Task: estimate the HSE06 ΔSCF on r2SCAN+rVV10 geometries result for an O atom (bonded to Ru; one of 2 alike) of intact adsorbed RuO4 on dimer-reconstructed Si0.5Ge0.5(100) bearing OH on Si and H on Ge in all dimers, in an alternating left-right pattern along the row (θ = 0.82 nm⁻²) (remark: its lab check passed, but had no case like this; one random arrangement of the alloy; at best metastable, as a reacted form is lower; a bond of the surface opens; less sure, as electrons probably drifted into a level that the hole pulls down).
Answer: O 1s binding energy (referenced to the vacuum level of the adsorbate-free surface, calibrated to one measured line) 534.83 eV

Task: estimate the HSE06 ΔSCF on r2SCAN+rVV10 geometries result for a surface O atom (bonded to H and Hf, and to Ta of the adsorbate; donating an H bond to O; level with the adsorbate-free surface's top heavy atom) beside the adsorbed product of the step O-H* + Ta(NMe2)5 → O-Ta(NMe2)4* + HNMe2 on a-HfO2 with OH coverage of 6.7 nm⁻² (θ = 0.84 nm⁻²) (remark: its lab check passed, but had no case like this; one small patch, and a learned potential made the glass; the product may have lower forms).
Answer: O 1s binding energy (referenced to the vacuum level of the adsorbate-free surface, calibrated to one measured line) 535.67 eV and O 1s relative binding energy (substrate line set to zero) 1.32 eV

Task: estimate the r2SCAN ΔSCF on r2SCAN+rVV10 geometries result for an O atom (bonded to Ru; one of 3 alike) of intact adsorbed RuO4 on fluorinated wurtzite ZnO(10-10) (F coverage 11.9 nm⁻²) (θ = 0.75 nm⁻²) (remark: its lab check passed, but had no case like this; the surface is metastable, as it has a lower form; less sure, as electrons probably drifted into a level that the hole pulls down).
Answer: O 1s binding energy (referenced to the vacuum level of the adsorbate-free surface, calibrated to one measured line) 538.10 eV, O 1s relative binding energy (substrate line set to zero) 0.93 eV and final-state term of ΔEB(O 1s) relative to the substrate peak -1.02 eV

Q: What does r2SCAN ΔSCF on r2SCAN+rVV10 geometries give for a surface O atom (bonded to H and Al, and to Mo of the adsorbate; donating an H bond to O; level with the adsorbate-free surface's top heavy atom; one of 2 alike) beside intact adsorbed MoO2Cl2 on OH/H-terminated AlN(10-10) (one OH on each top-layer Al, one H on each top-layer N) (θ = 1.08 nm⁻²) (remark: its lab check passed, but had no case like this; the surface is metastable, as it has a lower form)?
A: The O 1s binding energy (referenced to the vacuum level of the adsorbate-free surface, calibrated to one measured line) is 536.83 eV.

Task: estimate the HSE06 ΔSCF on r2SCAN+rVV10 geometries result for an O atom (in C6H18N3O3Ti; bonded to H and O; donating an H bond to O) of the adsorbed product of the step O-Ti(NMe2)3* + O3 → O-Ti(NMe2)2(NMeCH2-OOOH)* (earlier: Ti(NMe2)4 binds at O-H and loses NMe2 as HNMe2) on hydroxylated anatase TiO2(001) surface (4.7 terminal OH/nm²) (θ = 0.78 nm⁻²) (remark: its lab check passed, but had no case like this; the real surface's full reconstruction is left out; the product may have lower forms; less sure, as electrons probably drifted into a level that the hole pulls down).
Answer: O 1s binding energy (referenced to the vacuum level of the adsorbate-free surface, calibrated to one measured line) 539.23 eV and O 1s relative binding energy (substrate line set to zero) 3.48 eV

Task: estimate the PBEsol ΔSCF on r2SCAN+rVV10 geometries result for a surface O atom (bonded to H and Si, and to V of the adsorbate; donating an H bond to O; 0.1 Å below the adsorbate-free surface's top heavy atom) beside the adsorbed product of the step O-H* + VCl4 → O-VCl3* + HCl on α-cristobalite SiO2(101) with 4.9 single silanols per nm² (coverage 0.61 per nm²) (remark: its lab check passed, but had no case like this; the product may have lower forms).
Answer: O 1s binding energy (referenced to the vacuum level of the adsorbate-free surface, calibrated to one measured line) 538.89 eV and O 1s relative binding energy (substrate line set to zero) 0.95 eV

Task: estimate the RPBE ΔSCF on r2SCAN+rVV10 geometries result for an O atom (bonded to 2 O, and to Ti of the surface) of intact adsorbed O3 on (111) face of TiN with NH filling all positions of the missing next nitrogen layer (θ = 1.08 nm⁻²) (remark: its lab check passed, but had no case like this; an idealized termination; at best metastable, as a reacted form is lower; a bond of the surface opens).
Answer: O 1s BE (vs. EF, one-point calibration to experiment) 533.96 eV

Task: estimate the PBEsol ΔSCF on r2SCAN+rVV10 geometries result for an O atom (in a molecule with no bond to the surface; bonded to H and C; donating an H bond to O) of intact adsorbed hexafluoroacetylacetone (enol) on amorphous Si3N4 with areal densities of 4.3 × 10¹⁴ NH2/cm² and 4.3 × 10¹⁴ NH/cm² (θ = 0.86 nm⁻²) (remark: its lab check passed, but had no case like this; one small patch, and a learned potential made the glass; the surface is metastable, as it has a lower form; at best metastable, as a reacted form is lower; less sure, as electrons probably drifted into a level that the hole pulls down; a charge-transfer final state, so the main line may lie higher).
Answer: O 1s binding energy (referenced to the vacuum level of the adsorbate-free surface, calibrated to one measured line) 538.09 eV

Task: estimate the RPBE ΔSCF on r2SCAN+rVV10 geometries result for a surface O atom (bonded to Ru, and to W of the adsorbate; 0.9 Å above the adsorbate-free surface's top heavy atom) beside the adsorbed product of the step WF6 → WF5* + F* on (2×2)-O/Ru(0001) (0.25 ML, hcp hollow) (θ = 0.99 nm⁻²) (remark: its lab check passed, but had no case like this; the product may have lower forms).
Answer: O 1s BE (vs. EF, one-point calibration to experiment) 530.73 eV

Task: estimate the HSE06 ΔSCF on r2SCAN+rVV10 geometries result for a surface O atom (bonded to 2 Zr, and to Zn of the adsorbate; level with the adsorbate-free surface's top heavy atom) beside intact adsorbed ZnEt2 on clean monoclinic ZrO2(-111) surface (θ = 0.75 nm⁻²) (remark: its lab check passed, but had no case like this).
Answer: O 1s binding energy (referenced to the vacuum level of the adsorbate-free surface, calibrated to one measured line) 534.39 eV and O 1s relative binding energy (substrate line set to zero) -0.79 eV

Q: What does HSE06 ΔSCF give for the mean line of the regular O atoms inside the β-Ga2O3 in a stack of a-SiO2/(001) β-Ga2O3 heterostructure (remark: one small model of the interface)?
A: The core-level O 1s binding energy (from the valence band maximum of β-Ga2O3, calibrated to one measured line) is 527.90 eV.

Q: What does RPBE ΔSCF on r2SCAN+rVV10 geometries give for a surface O atom (bonded to 3 Pt, and to Si of the adsorbate; 0.2 Å above the adsorbate-free surface's top heavy atom) beside reacted SiMe3Cl (split into C3H9Si (on O) and Cl (on Pt)) on Pt(111)-(2×2) with 0.25 ML of O in fcc sites (θ = 0.94 nm⁻²) (remark: its lab check passed, but had no case like this; other products may be lower)?
A: The O 1s BE (vs. EF, one-point calibration to experiment) is 530.41 eV.

Task: estimate the RPBE ΔSCF on r2SCAN+rVV10 geometries result for an O atom (bonded to C and Ge) of intact adsorbed Ge(OMe)4 on bare Cu(111) slab (θ = 1.14 nm⁻²) (remark: its lab check passed, but had no case like this; at best metastable, as a reacted form is lower; the hole is probably overscreened in this small cell).
Answer: O 1s BE (vs. EF, one-point calibration to experiment) 531.07 eV

Q: What does r2SCAN ΔSCF give for an O atom (bonded to 2 Hf at 1.90 to 1.95 Å with an angle of 140°; 2.5 Å from the defect's centre; 2.7 Å into the monoclinic HfO2(001) from the electrode's outer plane) at an O vacancy (1.9 Å into the monoclinic HfO2(001) from the electrode's outer plane) in a stack of monoclinic HfO2(001) between TaN(001) electrodes (remark: atoms' shifts narrowly missed their lab check; one small model of the interface; the stack has a lower, rebuilt form; atoms move off their sites; the oxide's binding energies are probably too high)?
A: The Fermi-level-referenced O 1s binding energy (calibrated with one measured line) is 530.57 eV.

Task: estimate the HSE06 ΔSCF on r2SCAN+rVV10 geometries result for a surface O atom (bonded to Y, and to Ti of the adsorbate; 0.8 Å above the adsorbate-free surface's top heavy atom) beside the adsorbed product of the step O-H* + TiCl4 → O-TiCl3* + HCl on bixbyite-phase Y2O3(111) after hydroxylation, with 3.1 OH/nm² in bridging positions (θ = 0.52 nm⁻²) (remark: its lab check passed, but had no case like this; the product may have lower forms).
Answer: O 1s binding energy (referenced to the vacuum level of the adsorbate-free surface, calibrated to one measured line) 533.78 eV and O 1s relative binding energy (substrate line set to zero) 0.97 eV

Task: estimate the HSE06 ΔSCF on r2SCAN+rVV10 geometries result for an O atom (in CHO2; bonded to C, and to In of the surface; accepting an H bond from O; one of 2 alike) of reacted HCOOH (split into CHO2 (on In) and H (on O)) on bixbyite-phase In2O3(111) after hydroxylation, with 3.4 OH/nm² in bridging positions (θ = 0.56 nm⁻²) (remark: other products may be lower).
Answer: O 1s binding energy (referenced to the vacuum level of the adsorbate-free surface, calibrated to one measured line) 536.52 eV and O 1s relative binding energy (substrate line set to zero) 2.69 eV

Task: estimate the r2SCAN ΔSCF on r2SCAN+rVV10 geometries result for an O atom (bonded to Mo, and to Zn of the surface; one of 2 alike) of intact adsorbed MoO2Cl2 on bare zinc-blende ZnS(110) (coverage 0.82 per nm²) (remark: its lab check passed, but had no case like this; less sure, as electrons probably drifted into a level that the hole pulls down).
Answer: O 1s binding energy (referenced to the vacuum level of the adsorbate-free surface, calibrated to one measured line) 536.72 eV

Q: What does HSE06 ΔSCF on r2SCAN+rVV10 geometries give for a surface O atom (bonded to 4 Ga; 1.6 Å below the adsorbate-free surface's top heavy atom) beside reacted H2 (split into H (on Ga) and H (on O)) on bare β-Ga2O3(010) (coverage 0.73 per nm²) (remark: its lab check passed, but had no case like this; the surface is metastable, as it has a lower form; other products may be lower)?
A: The O 1s binding energy (referenced to the vacuum level of the adsorbate-free surface, calibrated to one measured line) is 536.71 eV and the O 1s relative binding energy (substrate line set to zero) is 0.42 eV.

Q: What does PBEsol ΔSCF on r2SCAN+rVV10 geometries give for a surface O atom (bonded to H, and to Si of the adsorbate; 2.0 Å above the adsorbate-free surface's top heavy atom) beside reacted SiH2(NHtBu)2 (split into C8H21N2Si (on Cu and O) and OH (with O from the slab, with no bond to the surface)) on clean Cu2O(111) (θ = 0.81 nm⁻²) (remark: its lab check passed, but had no case like this; another termination may be more stable; the surface is metastable, as it has a lower form; includes a rearrangement of the slab; other products may be lower)?
A: The O 1s binding energy (referenced to the vacuum level of the adsorbate-free surface, calibrated to one measured line) is 536.87 eV and the O 1s relative binding energy (substrate line set to zero) is 0.87 eV.

Q: What does PBEsol ΔSCF on r2SCAN+rVV10 geometries give for an O atom (bonded to Mo, and to Ta of the surface) of intact adsorbed MoOCl4 on TaN(100) (cubic, clean, distorted) (θ = 0.65 nm⁻²) (remark: its lab check passed, but had no case like this; the thin slab distorts; the surface is metastable, as it has a lower form; partly dissociated, with a bond stretched by over 18%; the slab is probably too thin, so it may be 0.4 eV off; at best metastable, as a reacted form is lower)?
A: The O 1s BE (vs. EF, one-point calibration to experiment) is 529.97 eV.

Q: What does HSE06 ΔSCF on r2SCAN+rVV10 geometries give for a surface O atom (bonded to 3 Al; 1.3 Å below the adsorbate-free surface's top heavy atom) beside intact adsorbed RuCp2 on bare amorphous Al2O3 (coverage 0.90 per nm²) (remark: its lab check passed, but had no case like this; one small patch, and a learned potential made the glass; a bond of the surface opens)?
A: The O 1s binding energy (referenced to the vacuum level of the adsorbate-free surface, calibrated to one measured line) is 537.11 eV and the O 1s relative binding energy (substrate line set to zero) is 0.29 eV.

Task: estimate the HSE06 ΔSCF on r2SCAN+rVV10 geometries result for an O atom (in Cl2MoO2; bonded to Mo, and to Ge of the surface) of reacted MoO2Cl2 (inserted into a surface Ge-Ge bond) on Ge(100)-(2×1), with one H on each dimer atom (coverage 0.78 per nm²) (remark: its lab check passed, but had no case like this; other products may be lower; less sure, as electrons probably drifted into a level that the hole pulls down).
Answer: O 1s binding energy (referenced to the vacuum level of the adsorbate-free surface, calibrated to one measured line) 535.69 eV

Task: estimate the r2SCAN ΔSCF on r2SCAN+rVV10 geometries result for an O atom (in C4H14N2OZr; bonded to H and Zr; accepting an H bond from O, donating an H bond to O) of the adsorbed product of the step O-Zr(NMe2)3* + H2O → O-Zr(NMe2)2(OH)* + HNMe2 (earlier: Zr(NMe2)4 binds at O-H and loses NMe2 as HNMe2) on amorphous Ta2O5 with 4.7 OH per nm² (coverage 0.79 per nm²) (remark: its lab check passed, but had no case like this; one small patch, and a learned potential made the glass; the surface is metastable, as it has a lower form; one NMe2 had taken a further hydrogen beforehand, which the equation doesn't show; the product may have lower forms).
Answer: O 1s binding energy (referenced to the vacuum level of the adsorbate-free surface, calibrated to one measured line) 536.02 eV, O 1s relative binding energy (substrate line set to zero) 0.79 eV, initial-state part of BE(O 1s) − BE(substrate O 1s) -0.10 eV and final-state term of ΔEB(O 1s) relative to the substrate peak 0.89 eV

Q: What does PBEsol ΔSCF on r2SCAN+rVV10 geometries give for an O atom (bonded to H and C) of intact adsorbed acetylacetone (enol) on clean hexagonal 4H-SiC(11-20) (θ = 0.93 nm⁻²) (remark: at best metastable, as a reacted form is lower)?
A: The O 1s binding energy (referenced to the vacuum level of the adsorbate-free surface, calibrated to one measured line) is 537.03 eV.

Q: What does r2SCAN ΔSCF on r2SCAN+rVV10 geometries give for an O atom (bonded to O, and to 2 Ga of the surface) of intact adsorbed O3 on clean GaAs(110) (θ = 0.74 nm⁻²) (remark: its lab check passed, but had no case like this; at best metastable, as a reacted form is lower; a bond of the surface opens; less sure, as electrons probably drifted into a level that the hole pulls down)?
A: The O 1s binding energy (referenced to the vacuum level of the adsorbate-free surface, calibrated to one measured line) is 536.65 eV.

Task: estimate the HSE06 ΔSCF on r2SCAN+rVV10 geometries result for an O atom (bonded to H and C; donating an H bond to O) of intact adsorbed acetylacetone (enol) on (2×2) adatom and rest-atom reconstruction of bare Si(111) (θ = 0.65 nm⁻²) (remark: the real surface's full reconstruction is left out; at best metastable, as a reacted form is lower).
Answer: O 1s binding energy (referenced to the vacuum level of the adsorbate-free surface, calibrated to one measured line) 536.77 eV

Q: What does PBEsol ΔSCF on r2SCAN+rVV10 geometries give for an O atom (in O2; bonded to O, and to As of the surface) of reacted O3 (split into O2 (on As and Ga) and O (on As and Ga)) on bare In0.5Ga0.5As(110) (coverage 0.69 per nm²) (remark: its lab check passed, but had no case like this; the alloy is an ordered stand-in; other products may be lower; less sure, as electrons probably drifted into a level that the hole pulls down)?
A: The O 1s binding energy (referenced to the vacuum level of the adsorbate-free surface, calibrated to one measured line) is 536.58 eV.

Task: estimate the PBEsol ΔSCF on r2SCAN geometries result for an added O atom (bonded to 3 Ti at 2.20 to 2.27 Å and 2 Zr at 2.23 to 2.34 Å; 1.4 Å outside the electrode's outer plane that the polarization points towards) at interstitial O (1.4 Å outside the electrode's outer plane that the polarization points towards) in a stack of orthorhombic Hf0.5Zr0.5O2 thin film between (111)-oriented TiN electrodes (remark: atoms' shifts narrowly missed their lab check; one small model of the interface; the stack's own moments are left out; the oxide's binding energies are probably too high).
Answer: Fermi-level-referenced O 1s binding energy (calibrated with one measured line) 531.48 eV

Q: What does LAK ΔSCF on r2SCAN geometries give for an O atom (bonded to 1 Si at 1.66 Å, 1 Al at 1.88 Å and 1 Ru at 2.20 Å; bonded to the added Al; 1.6 Å into the amorphous SiO2 from the electrode's outer plane) at Al on Ru's site (in the electrode's outer plane) in a stack of amorphous SiO2 sandwiched between Ru(0001) electrodes with 1.1 additional O atoms/nm² (remark: atoms' shifts narrowly missed their lab check; one small model of the interface; the oxide's binding energies are probably too high)?
A: The Fermi-level-referenced O 1s binding energy (calibrated with one measured line) is 530.77 eV.